Simulation summary

Q: What does TPSS give for Ag7AuSn2Sb2 (space group Fmm2) (remark: doubtful: it includes the strain energy of another functional's geometry)?
A: The mixing enthalpy with respect to P4mm Ag4SnSb and P4mm Au4SnSb is -3.139 meV atom⁻¹.

Task: estimate the DFT (LDA) result for tetragonal Ag2Au2SnSb (space group P4mm, no. 99) (remark: doubtful: it includes the strain energy of another functional's geometry).
Answer: mixing enthalpy with respect to P4mm Ag4SnSb and P4mm Au4SnSb -55.16 meV atom⁻¹